Relaxed structures from a DFT study of these cases:
- a (110) superlattice of perovskite BaTiO3 and BaSnO3; 3 and 1 cation planes in turn, stress-free
- perovskite BaSnO3; stress-free

They can include metastable forms, forms that only their symmetry keeps from distorting, and reference structures, such as a clean host or a free molecule. Many lattices were held, and may come from another functional. Learned potentials proposed many of the starting structures, and made any amorphous part.

A crystal, started in the perovskite structure (Ba4SnTi3O12), loosely relaxed in PBEsol with the lattice free:
{"group": "Pm", "cell": {"a": 4.081, "b": 5.647, "c": 11.299, "beta": 90.09}, "sites": [["Ba", "1a", 0.0042, 0, 0.4963], ["Ba", "1a", 0.9893, 0, 0.0053], ["Ba", "1b", 0.0006, 0.5, 0.7509], ["Ba", "1b", 0.9939, 0.5, 0.251], ["O", "1a", 0.0002, 0, 0.7508], ["O", "1a", 0.02, 0, 0.2506], ["O", "1b", 0.0215, 0.5, 0.0053], ["O", "1b", 0.9814, 0.5, 0.4969], ["O", "2c", 0.4953, 0.2575, 0.6207], ["O", "2c", 0.501, 0.2492, 0.3742], ["O", "2c", 0.5059, 0.2576, 0.8811], ["O", "2c", 0.508, 0.2493, 0.1276], ["Sn", "1a", 0.5, 0, 0.7509], ["Ti", "1a", 0.4714, 0, 0.2507], ["Ti", "1b", 0.4698, 0.5, 0.0043], ["Ti", "1b", 0.5313, 0.5, 0.4978]]}

A crystal, started in the perovskite structure (Ba4SnTi3O12), relaxed in PBEsol with the lattice free:
{"group": "Pmm2", "cell": {"a": 5.644, "b": 11.292, "c": 4.091}, "sites": [["Ba", "1a", 0, 0, 0.0139], ["Ba", "1b", 0, 0.5, 0.0044], ["Ba", "2h", 0.5, 0.2456, 0.0096], ["O", "1c", 0.5, 0, 0.9768], ["O", "1d", 0.5, 0.5, 0.9961], ["O", "2g", 0, 0.2457, 0.977], ["O", "4i", 0.2424, 0.3698, 0.4919], ["O", "4i", 0.2508, 0.1234, 0.4908], ["Sn", "1d", 0.5, 0.5, 0.4975], ["Ti", "1c", 0.5, 0, 0.529], ["Ti", "2g", 0, 0.2466, 0.5308]]}

A crystal, started in the perovskite structure (Ba4SnTi3O12), relaxed in r2SCAN+rVV10 with the lattice free:
{"group": "Pmm2", "cell": {"a": 5.658, "b": 11.319, "c": 4.101}, "sites": [["Ba", "1a", 0, 0, 0.0126], ["Ba", "1b", 0, 0.5, 0.004], ["Ba", "2h", 0.5, 0.2462, 0.0087], ["O", "1c", 0.5, 0, 0.9754], ["O", "1d", 0.5, 0.5, 0.9966], ["O", "2g", 0, 0.2463, 0.9757], ["O", "4i", 0.243, 0.3703, 0.4928], ["O", "4i", 0.2507, 0.1235, 0.4914], ["Sn", "1d", 0.5, 0.5, 0.4979], ["Ti", "1c", 0.5, 0, 0.5293], ["Ti", "2g", 0, 0.247, 0.5311]]}

A crystal, started in the perovskite structure (Ba4SnTi3O12), relaxed in LDA with the lattice free:
{"group": "Pmm2", "cell": {"a": 5.603, "b": 11.208, "c": 4.03}, "sites": [["Ba", "1a", 0, 0, 0.0109], ["Ba", "1b", 0, 0.5, 0.003], ["Ba", "2h", 0.5, 0.2453, 0.0074], ["O", "1c", 0.5, 0, 0.982], ["O", "1d", 0.5, 0.5, 0.9961], ["O", "2g", 0, 0.2457, 0.9818], ["O", "4i", 0.2423, 0.3698, 0.4929], ["O", "4i", 0.2509, 0.1234, 0.4921], ["Sn", "1d", 0.5, 0.5, 0.4971], ["Ti", "1c", 0.5, 0, 0.5241], ["Ti", "2g", 0, 0.2468, 0.526]]}
